* La3Mg7In4 (Immm): r2SCAN+rVV10 net spin moment 0.0 μB per atom
* V3NbC2 (Imma, no. 74), (010) surface plane: r2SCAN+rVV10 work function φ 3.6 eV